a-InGaZnO₄, O atom (neighbours Ga at 1.81 Å (which has 4 O), Zn at 1.97 Å (5 O), In at 2.10 Å (5 O); 3.6 Å from the defect) at interstitial H (charge -1; as H on metal; nearest metals Ga at 1.6 Å, Zn at 1.7 Å, In at 2.9 Å, Zn at 3.0 Å and Zn at 3.5 Å) / LAK on r2SCAN geometries (remark: such values missed their lab check; a learned potential made the glass; usually not the lowest form at this charge; includes a lasting rearrangement of the glass) / electric quadrupole coupling constant C_Q of the O-17 nucleus: -3.36 MHz / electric-field-gradient (EFG) asymmetry η: 0.78